## LuRh₂(111) (Fd3̄m) on top of CoGa₃(111) (P4₂/mnm)
r2SCAN+rVV10 results
ideal work of separation: 3.30 J m⁻²
minimum distance across the interface d_min: 2.46 angstrom
contact potential difference Φ(LuRh₂) − Φ(CoGa₃): 0.79 eV

## P63/mmc V2AlC(0001) on R-3m Y2C(0001)
r2SCAN+rVV10 results
ideal work of separation: 3.09 J m⁻²
minimum distance across the interface d_min: 2.97 angstrom
contact potential difference Φ(V₂AlC) − Φ(Y₂C): 0.91 eV

## HoAs(100) (Fm3̄m) on top of BaCu₄S₃(010) (Cmcm)
r2SCAN+rVV10 results
remark: this method failed a lab check: work of separation
ideal work of separation: 0.81 J m⁻²

## Hf(0001) (P6₃/mmc) on top of Pa(110) (I4/mmm)
r2SCAN+rVV10 results
ideal work of separation: 3.76 J m⁻²
minimum distance across the interface d_min: 3.20 angstrom
contact potential difference Φ(Hf) − Φ(Pa): 0.95 eV

## V₃Si(111) (Pm3̄n) on top of Hf(0001) (P6₃/mmc)
r2SCAN+rVV10 results
ideal work of separation: 4.33 J m⁻²
minimum distance across the interface d_min: 2.60 angstrom
contact potential difference Φ(V₃Si) − Φ(Hf): -0.53 eV

## CuCrO₂(11̄02) (R3̄m) on top of ZrO₂(110) (Fm3̄m)
r2SCAN+rVV10 results
ideal work of separation: 1.34 J m⁻²
minimum distance across the interface d_min: 1.89 angstrom
potential step due to the interface dipole: 1.00 eV

## Na(110) on Ta2C(01−11) (anti-CdI2 structure)
r2SCAN+rVV10 results
ideal work of separation: 1.18 J m⁻²
adhesion work (no more than twice the surface energy of the metal): 0.53 J m⁻²
wetting angle θ: 0 °
equilibrium interface separation d_eq: 2.67 angstrom

## Pm-3m NbIr3(110) on F-43m BP(110)
r2SCAN+rVV10 results
remark: this method failed a lab check: work of separation
ideal work of separation: 4.23 J m⁻²

## AlAs(111)A (F4̄3m) on top of CdCl₂(0001) (R3̄m)
r2SCAN+rVV10 results
ideal work of separation: 0.28 J m⁻²
minimum distance across the interface d_min: 3.03 angstrom
potential step due to the interface dipole: 0.25 eV

## P4/mmm NbIr(110) on Fm-3m Ir(110)
r2SCAN+rVV10 results
ideal work of separation: 6.21 J m⁻²
minimum distance across the interface d_min: 2.48 angstrom
contact potential difference Φ(NbIr) − Φ(Ir): -0.47 eV

## NdS(100) (Fm3̄m) on top of AgGaS₂(101) (I4̄2d)
r2SCAN+rVV10 results
remark: this method failed a lab check: work of separation
ideal work of separation: 1.24 J m⁻²

## BaSnF₆(112̄0) (R3̄) on top of ZnGeO₃(0001) (R3̄)
r2SCAN+rVV10 results
ideal work of separation: 0.42 J m⁻²
minimum distance across the interface d_min: 2.17 angstrom
potential step due to the interface dipole: -0.15 eV